Computed values

* α-Al2O3 (R-3c), Cl on O's site next to a vacancy of Al, charge -1, spin 1/2, about C1 symmetry, nucleus: Al with 6 O at 1.82 to 2.00 Å, 1.88 Å from the atom with the most spin: r2SCAN on HSE06 geometries aluminum-27 nuclear quadrupole coupling eQV_zz/h -2.30 MHz, spin-up minus spin-down electron count in the atom's Voronoi cell -0.004 electrons